TaMoCo3Cu (R3m)
functional: WC
remark: doubtful: the result may owe much to the strain of another method's geometry
electronic DOS in a window of about ±0.2 eV centered on the Fermi energy: 1.635 states/eV per atom
spin polarization ratio near the Fermi energy: -30.76 %
maximum local spin moment: 0.998 Bohr magnetons

TaTi2S2Se4 (P3m1)
functional: r²SCAN-L
electronic DOS in a window of about ±0.2 eV centered on the Fermi energy: 0.357 states/eV per atom

CdGeAs2 (cadmium germanium diarsenide) (Amm2)
functional: HSE06
calculated energy band gap: 0.00 eV
measured: CdGeAs2 (chalcopyrite, I-42d): band gap = 0.55 eV

ZrCdMg2 (P4/mmm)
functional: r2SCAN
remark: without LO-TO splitting
highest phonon wavenumber at q = 0 (without LO–TO splitting): 276 cm⁻¹

ScGaAl2O6 (P-3m1), ε_[0001] = +3%, uniaxial
functional: PET-OMat-S (machine-learned potential)
volume per atom: 10.4 Å³ per atom

ZrCrAl6 (P4/mmm)
functional: r2SCAN
remark: doubtful
bulk modulus: 106 GPa

ordered Mg0.5Zn0.5O (Cm), biaxially strained by -0.8% in the (001) plane
functional: PBEsol
ΔE vs. the undeformed cell: 0.923 meV atom⁻¹
⟨σ_∥⟩ (tension positive): -1.429 GPa

In2CrO6 (I-42m), in the In2MoO6 lattice
functional: PBEsol
polycrystalline shear modulus in the Voigt-Reuss-Hill approximation: 38.58 GPa
VRH Young's modulus: 103.8 GPa
elastic modulus C11: 159.9 GPa
elastic modulus C12: 103.0 GPa
elastic modulus C13: 72.05 GPa

Y2Pt3PdSn2 (P3m1)
functional: PET-OMAD-S (machine-learned potential)
remark: without LO-TO splitting
highest phonon wavenumber at q = 0 (without LO–TO splitting): 182 cm⁻¹

La2CdPtO6 (R-3)
functional: PET-OMAD-S+D3(BJ) (machine-learned potential)
volume per atom: 13.5 Å³ per atom

Hg2CdTe3 (I4/mmm)
functional: r2SCAN
lattice parameter a: 4.277 Å
c-axis length: 18.57 Å
crystal density: 8.764 g cm⁻³
average nearest-neighbor distance: 3.025 Å

La2Nb2C3 (C2/m)
functional: r2SCAN
volume per atom: 17.7 Å³ per atom

Ba2Lu2O5 (Ima2), biaxially strained by +1.5% in the (100) plane
functional: HSE06
calculated energy band gap: 3.90 eV

Ti6CrCo5 (Cmmm)
functional: r2SCAN
bulk modulus: 161 GPa

CdZr2Mo (P4/mmm)
functional: r2SCAN
formation energy from the elements: -0.13 eV per atom

Pb3S2Te (P-3m1), P3m1 chemical order, 33% hetero-pairs
functional: PBEsol
formation energy from the elements: -0.48 eV per atom

Cs2MnBr4 (cesium tetrabromomanganate) (I4/mmm)
functional: MACE-MPA-0 (machine-learned potential)
remark: not the ground state
minimum optical phonon frequency ω_min at the Γ point (imaginary modes negative): 23.34 cm⁻¹

In5P2Bi2Sb (C2), ε_biax = +1.5% in the (001) plane, all other strains zero
functional: PET-OMAD-S (machine-learned potential)
ΔE vs. the undeformed cell: 4.372 meV atom⁻¹
⟨σ_∥⟩ (tension positive): 1.446 GPa

C6H6BIO2 (P-1), at a pressure of 1.5 GPa
functional: DD-r²SCANH
calculated energy band gap: 5.46 eV

Sn4PbSe5 (I4/m), +2.4% uniaxial strain along [100]
functional: HSE06
calculated energy band gap: 0.00 eV

Cu2CdSnSeS3 (P1), in the Cu2CdGeSeS3 lattice
functional: r2SCAN
average nearest-neighbor distance: 2.312 Å
Sn-site bond length averaged over the 4 nearest neighbours: 2.446 Å

LaYAl2 (Fm-3m)
functional: PBEsol
electronic DOS in a window of about ±0.2 eV centered on the Fermi energy: 0.372 states/eV per atom
ΔE (vs. P4/mmm phase): 6.53 meV atom⁻¹

MnPt2Al4 (R-3m)
functional: PBEsol
electronic DOS in a window of about ±0.2 eV centered on the Fermi energy: 0.674 states/eV per atom
spin polarization ratio near the Fermi energy: -76.01 %
maximum local spin moment: 2.075 Bohr magnetons
orbital part of the moment on the most strongly magnetic element: 0.062 Bohr magnetons

Bi2O2Te (bismuth oxytelluride) (I4/mmm), +1.5% [100]/[001] shear strain
functional: HSE06
calculated direct band gap: 1.733 eV
ΔE vs. the undeformed cell: 0.385 meV atom⁻¹
tangential stress: 0.404 GPa